Simulation summary

PET-OMat-S (machine-learned potential) run on ordered Sn0.5Ge0.5Se0.75Te0.25 [Pmmm, #47] finished: K_0 = 48 GPa
HSE06@PBE run on CaSn3O4 [Cm] finished: computed smallest direct gap = 1.710 eV
PBE+D2 run on Nb2O5 [P2/m] (remark: doubtful: it includes the strain energy of another functional's geometry) finished: energy per atom referenced to the Pmm2 structure = -9.75 meV atom⁻¹
PET-OMat-S (machine-learned potential) run on PbGeC2 [P-4m2, #115], +2% uniaxial strain along [110] finished: minimum optical phonon frequency ω_min at the Γ point (imaginary modes negative) = 131.9 cm-1
MS2 run on Ti3WCo8 [R3m] finished: electronic density of states near the Fermi level (within about 0.4 eV) = 0.955 states/eV per atom, spin polarisation in the vicinity of the Fermi level = 1.98 %, maximum site-projected spin moment = 1.089 μ_B
MACE-MPA-0 (machine-learned potential) run on Sn2Ag3Au3 [Amm2, #38], -1.2% biaxial strain in the (001) plane finished: mean atomic volume = 19.5 Å^3/atom
DFT-PBE run on defect chalcopyrite Ga2ZnSe4 finished: lattice parameter a = 5.630 angstrom, cell parameter along the c axis = 11.07 angstrom, density ρ = 4.929 g/cc, ⟨d_NN⟩ = 2.462 angstrom, shortest Zn–neighbor distance in the first coordination shell = 2.497 angstrom, d_max from Zn to its first coordination shell = 2.497 angstrom; vs observed: a = 5.496, c = 10.99 Å (thiogallate), density 5.21 g/cm³ (defect chalcopyrite, structure assignment uncertain)
DFT (LDA) run on InSbPAs [Pmm2, #25] finished: electronic density of states near the Fermi level (within about 0.2 eV) = 0.303 states/eV per atom, mean Fermi velocity ⟨v_F⟩ = 7.352 10⁵ m/s
PW91 run on MgAgAs-type SnAuLu, +1.6% uniaxial strain along [001], other dimensions held finished: electronic density of states near the Fermi level (within about 0.2 eV) = 0.081 states/eV per atom
DFT (LDA) run on Y3C2Br [P-3m1] (remark: without LO-TO splitting) finished: highest optical phonon frequency at Γ = 548 cm-1
EAM (force field) run on B2 AlCo [Pm-3m, #221] finished: mean atomic volume = 13.1 Å^3/atom
PBE+D4 run on ordered Rb0.5Li0.5BiO2 [C2, #5] (remark: doubtful: it relaxed to a cell whose proportions differ from the given one's by over 8%) finished: computed smallest direct gap = 2.042 eV
DFT-PBEsol run on ordered PtNiSi0.5Ge1.5 [Pm, #6], +1% uniaxial strain along [001], other dimensions held finished: ⟨d_NN⟩ = 2.380 angstrom, shortest Pt–neighbor distance in the first coordination shell = 2.411 angstrom, d_max from Pt to its first coordination shell = 2.932 angstrom
DFT-PBE run on NbVO4 [Cmmm, #65] finished: ΔH_f = -2.51 eV/atom
PW91 run on NbSiC2 [P63mc, #186] finished: N(E_F) = 0.450 states/eV per atom
DFT-PBEsol run on NiO [P42/mmc, #131] finished: density ρ = 6.460 g/cc, ⟨d_NN⟩ = 1.864 angstrom, lattice parameter a = 2.782 angstrom, cell parameter along the c axis = 4.960 angstrom, mean distance d_avg of the 4 nearest atoms from the Ni site = 1.864 angstrom; vs observed: NiO (cubic, Fm-3m): density 6.67 g/cm³ (298 K)